cubic gallium antimonide, (110) face, 12.8-Å-thick slab by WC => CBM depth below vacuum 4.07 eV; vs observed: electron affinity = 4.06 eV (single crystal, (110) face, photoelectric threshold minus gap)
GaInNSb [P3m1, trigonal], (11-20) face, 7.8-Å-thick slab by DFT-PBEsol => CBM depth below vacuum 4.37 eV
quartz-type germania, (0001) face, 9.6-Å-thick slab by DFT (LDA) => CBM depth below vacuum 5.23 eV
perovskite BaZrS3 [Pnma], (100) surface, 10.6 Å film by HSE06@PBE => CBM depth below vacuum 4.31 eV
α-stannous oxide, ultrathin sheet, 2L by r2SCAN+rVV10 => CBM depth below vacuum 3.55 eV; vs observed: SnO (P4/nmm): electron affinity = 3.8 eV (printed film about 4 nm thick, UPS)
PtZrSe4, ultrathin sheet by HSE06@PBE => CBM depth below vacuum 4.62 eV
HfZrO4 [P21], (100) surface, 10.2 Å film by WC => CBM depth below vacuum 3.69 eV
zirconium germanate [Cmmm, orthorhombic], (010) face, 13.4-Å-thick slab by DFT-PBE => CBM depth below vacuum 6.31 eV
SnPb2Se3 [I4/mmm, tetragonal], (100) face, 8.6-Å-thick slab by r2SCAN+rVV10 => CBM depth below vacuum 3.68 eV
AlTaO4 [C2/m], (001) surface, 18.4 Å film by HSE03 => CBM depth below vacuum 2.59 eV
ScGaMgO4 [R3m], (11-20) surface, 8.3 Å film by DFT-PBEsol => CBM depth below vacuum 2.64 eV
gallium(II) sulfide, ultrathin sheet by HSE06@PBE => CBM depth below vacuum 3.42 eV